Within DFT (r2SCAN), orthorhombic LaO3Y (Pnma, orthorhombic) is found to have a static dielectric constant κ of 39.8. Experimentally, LaO3Y (Pnma) has a static permittivity of 29 (film, La2O3 and Y2O3 combined 1:1).

Within DFT (r2SCAN), As2CsNiTl (Cmcm, orthorhombic) is found to have a high-frequency dielectric constant of 13.91.

AcTe3 (Cmcm) was studied in r²SCAN+rVV10, from the optical spectrum, where its free-carrier plasma energy equals 5.71 eV.

Within GW (G0W0@r²SCAN), NaO5PZr (C2/c, monoclinic) is found to have a calculated energy gap of 6.93 eV.

BiK2Mg2Sb2 (P4/nmm, tetragonal) was studied in DFT (r2SCAN), where its plasma frequency anisotropy ω_p,mid/ω_p,max along the principal axes equals 1.

Within r²SCAN, of the electrons alone, at long wavelengths, AcBO3 (R3m) is found to have a RI of 1.864 and a n_max − n_min of 0.107.

Fe2PtRh (I4/mmm, tetragonal) was studied in DFT (r2SCAN), where its magnetic moment per atom equals 0.00 μ_B/atom.

AgCo2NaO4 (P-6m2, hexagonal) was studied in r²SCAN+U, where its formation energy from the elements equals -1.23 eV per atom.

Si2O3 (R-3c) was studied in hybrid DFT (HSE06), where its calculated energy gap equals 5.66 eV.

GaHTh (Cmcm, orthorhombic) was studied in r²SCAN+rVV10, where its formation energy from the elements equals -0.72 eV per atom.

Within DFT (r2SCAN), H2O8S2Zn (P2_1/c, monoclinic) is found to have a volumetric mass density of 2.97 g/cc, a formation energy ΔE_cp relative to the most competing phases of -6 meV per atom and a cohesive energy E_c of 4.05 eV per atom.

I3Sc (P6_3/mmc, hexagonal) was studied in hybrid DFT (HSE06), where its calculated lowest direct bandgap equals 2.32 eV.